* baddeleyite-type hafnia, magnesium atom occupying a hafnium lattice site next to a nitrogen atom occupying an oxygen lattice site (Mg<sub>Hf</sub>–N<sub>O</sub>), ground-state configuration in each charge state: DFT (r2SCAN) (remark: not checked against measurements) defect relaxation volume for q = 0 1.5 Å^3
* AlZr (Cmcm), randomly located zirconium vacancy defects (V_Zr), concentration 12% on the zirconium sublattice, 6.2 per 100 sites overall: DFT (PBEsol) (remark: many defects may have changed form on relaxing) RMS atomic displacement from lattice sites 0.24 angstrom, largest principal strain against the perfect crystal at equal volume (in any cell, uncertain by up to 2 points) 0.6 %
* Si(100)-(2×1) with 0.5 ML OH and 0.5 ML H (one of each on every dimer, OH all on one side of the row), band of the O-H stretch of OH bonded to Si (2 modes per cell) at the reacting site before the step O-H* + Hf(NEtMe)4 → O-Hf(NEtMe)3* + HNEtMe, slab model with a cell area of 1.2 nm²: rev-vdW-DF2 intensity-weighted ⟨ν̃_harm⟩ 3650 cm^-1
* (0001) face of bare cobalt, ordered monolayer of the thiol C11H24OS (R-SH → RS* + ½ H2, R = 11-hydroxyundecyl), 4.76 molecules per square nanometre, with 1 in the computational cell: rev-vdW-DF2 count of tail torsion angles in the gauche state 0 per cell, number of adsorbate–surface bonds averaged over the molecules 3 per molecule, average adsorbate–substrate bond length d(S–Co) 2.25 angstrom
* Cu(NO<sub>2</sub>)(H<sub>2</sub>O)<sub>5</sub>⁺ (aq), octahedral, doublet, ligand bound by 1 N; ligand, in any protonation state: nitrite: ωB97M-V/SMD//B3LYP-D4 with no outer waters orbital energy of the HOMO -9.898 eV, lowest unoccupied molecular orbital (LUMO) energy (state may be diffuse) -1.023 eV, solvation energy ΔE<sub>solv</sub> in implicit solvent -338.1 kJ mol⁻¹, μ (center-of-mass origin) 9.24 D
* gas-phase ion-pair formation e⁻ + Y(EtCp)2 → Y(EtCp)⁺ (rearranged) + EtCp⁻ + e⁻: PBE0-D3(BJ)//ωB97X-D3(BJ) (remark: not checked against measurements) thermochemical threshold E<sub>th</sub>(0 K) 7.60 eV
* clean RuAl(110) surface, C atom (in C5H5Mg; bonded to H, 2 C and Mg; one of 5 alike) of reacted MgCp2 (split into C5H5Mg (on Al and Ru) and C5H5 (on Ru)), adsorption density 1.00 nm⁻²: r²SCAN on r²SCAN+rVV10 geometries (remark: other products may be lower; a charge-transfer final state, so the main line may lie higher) Q<sub>Bader</sub> of C (final state, incl. core-hole charge) -1.29 e, Bader electron gain ΔN of the adsorbate in response to core ionization (overestimates the transferred charge) 0.55
* gaseous In(iPr)2⁻, singlet, anion of: diisopropylindium: ωB97X-D3(BJ) Hirshfeld partial charge on indium -0.09 e, Hirshfeld charge on each isopropyl ligand -0.46 e